DFT results

When monoclinic Ba$_4$Cu$_2$Sb$_3$P (Cm, #8) is calculated with LDA (remark: doubtful: it includes the strain energy of another functional's geometry), the formation energy is -0.8 eV per atom.